DFT results

Calculations on Y3In4 [R-3] with DFT (r2SCAN) yield an average volume of yttrium atoms by Bader partitioning of 18.2 Å³ and an average volume of indium atoms by Bader partitioning of 32.2 Å³.
Calculations on KNaYCl5 [C2/c] with r²SCAN+rVV10 yield an effective electron mass at 2° to the c direction of 0.90 mₑ, a m_e* (2° from a*) of 9.1 mₑ and a conduction-band effective mass along b of 39 mₑ.
With DFT (r2SCAN), we obtain for CuScSnS3 [Pnma] a ⟨q_Bader⟩(Cu) of 0.52 e, a ⟨q_Bader⟩(Sc) of 1.83 e, a ⟨q_Bader⟩(Sn) of 1.09 e and a ⟨q_Bader⟩(S) of -1.15 e.
With DFT (r2SCAN), we obtain for MgSnO3 [Pnma] an effective mass of electrons of 0.32 mₑ.
Calculations on Nb5Ru [Cmmm] with DFT (r2SCAN) yield a 44 component of the elastic stiffness tensor in Voigt notation of 66.5 GPa, a 55 component of the elastic stiffness tensor in Voigt notation of 106 GPa and a 66 component of the elastic stiffness tensor in Voigt notation of 58.8 GPa.
Calculations on LaCe3Ac2N6 [C2/m] with hybrid DFT (HSE06) yield a maximum absolute local magnetic moment on Ce (atomic-sphere integration) of 0.85 μB.
Calculations on CsRb2K2ReO6 [C2/m] with DFT (r2SCAN) yield a ⟨q_Bader⟩(Cs) of 0.83 e, a ⟨q_Bader⟩(Rb) of 0.83 e, a ⟨q_Bader⟩(K) of 0.84 e, a ⟨q_Bader⟩(Re) of 3.07 e and a ⟨q_Bader⟩(O) of -1.21 e.
With DFT (r2SCAN), we obtain for SrZn2Al [Cmcm] a volume per atom of 22 Å3/atom.
With r²SCAN shifted to the HSE06 gap, we obtain for Li5SiP3 [Cc] a n(0) of 2.58, an electronic dielectric constant of 6.66, an index of refraction at 589 nm of 2.96, a birefringence in the long-wavelength limit of 0.285, a double refraction for 589 nm light of 0.436 and a direct absorption onset at α = 1 μm⁻¹ of 2.14 eV.
Calculations on KNaPt(CN)4·3H2O [Cc] with r²SCAN+rVV10 yield a binding energy per atom relative to free atoms (SOC included) of 4.62 eV/atom.
Calculations on Sr2Cu3O4Br2 [I4/mmm] with DFT (r2SCAN) yield a slope of E_g versus pressure of 25.9 meV/GPa, a calculated V(dE_g/dV) of -1.16 eV, a calculated volume deformation potential of the minimum direct band gap of -0.69 eV, a d ln M/d ln V of 0.01 and a bulk modulus (K) of 44.7 GPa.
Calculations on CuMnSn2Se5 [Cmc2_1] with DFT (r2SCAN) yield a ΔE_f of -0.4 eV/atom.
Calculations on Rb2NiPd2S4 [Fmmm] with r²SCAN shifted to the HSE06 gap yield a n (E ∥ a, λ = 589 nm) of 2.84, a refractive index along the b axis at 589 nm of 2.72 and an index of refraction along c at a wavelength of 589 nm of 2.80.
With DFT (r2SCAN), we obtain for Cd2OS [I-42d] a 11 component of the elastic stiffness tensor in Voigt notation of 91.7 GPa, a 12 component of the elastic stiffness tensor in Voigt notation of 75.6 GPa, a 13 component of the elastic stiffness tensor in Voigt notation of 76.1 GPa, a 33 component of the elastic stiffness tensor in Voigt notation of 91.7 GPa, a 44 component of the elastic stiffness tensor in Voigt notation of 29.4 GPa and a 66 component of the elastic stiffness tensor in Voigt notation of 21.9 GPa.
With GW (G0W0@r²SCAN), we obtain for Ge8Te7Se [R3m] a calculated band-gap energy of 0.6 eV.
Calculations on Cr2Cu3Sb4 [P6_3/mmc] with DFT (r2SCAN) yield a DOS at the Fermi level of 0.41 per eV per atom.